Q: What does PET-OMAD-S (machine-learned potential) give for Ga2AlNAs2 (space group I-4m2, tetragonal)?
A: The lowest optical phonon at the zone centre (negative if imaginary) is 72.64 cm⁻¹.

Q: What does HSE06@PBE give for HfSi3O8 (space group Fmm2)?
A: The computed smallest direct gap is 6.544 eV.

Q: What does PBEsol give for CoCd2 (space group Fddd)?
A: The net moment is 0.36 μB/atom.

Q: What does PBE+D3(BJ) give for Ga5Al3Se8 (space group P3m1) (+2% biaxial strain in the (0001) plane, other dimensions held)?
A: The lowest optical phonon at the zone centre (negative if imaginary) is 12.38 cm⁻¹.

Q: What does SevenNet-0 (machine-learned potential) give for ZrSi2C3 (space group P63mc)?
A: The shear modulus (Hill average) is 67.18 GPa, the Young's modulus (Hill average) is 180.8 GPa, the elastic constant C11 is 311.9 GPa, the elastic constant C12 is 124.9 GPa, the elastic constant C13 is 125.4 GPa and the elastic constant C33 is 392.5 GPa.

Task: estimate the PET-OMat-S+D3(BJ) (machine-learned potential) result for Cs2TiCl6 (space group Fm-3m, cubic) (at 6 gigapascals).
Answer: lowest optical phonon at the zone centre (negative if imaginary) 72.62 cm⁻¹

Q: What does PET-OMat-S (machine-learned potential) give for Sr2FeNiO6 (space group Fm-3m)?
A: The volume is 11.8 Å³/atom.

Task: estimate the PBEsol result for ordered Ga0.5Al0.5Sb (space group P3m1, trigonal) (-1.5% uniaxial strain parallel to [11-20]).
Answer: mean transverse strain 0.356 %